According to revTPSS, YAl2 (Fd-3m) has a near-Fermi-level density of states (DOS, window half-width ≈ 0.4 eV) of 0.514 states/eV per atom. According to DFT (r2SCAN), a Ga substitutional on Si in ordered Sn0.125Ge0.75Si0.125 (No. 156) (substituted fraction x = 1/4) (remark: doubtful) has a near-Fermi-level density of states (DOS, window half-width ≈ 0.4 eV) of 0.092 states/eV per atom. At the WC level, a Ga substitutional on Si (site 2 of 6) in Si6C5Ge (No. 8) (5.56% Ga doping) shows a near-Fermi-level density of states (DOS, window half-width ≈ 0.4 eV) of 0.073 states/eV per atom. According to DFT (r2SCAN), a Ru substitutional on Ta (site 1 of 2) in ordered Ta0.5Nb0.5C (No. 187) (substituted fraction x = 1/9) has a near-Fermi-level density of states (DOS, window half-width ≈ 0.4 eV) of 0.395 states/eV per atom.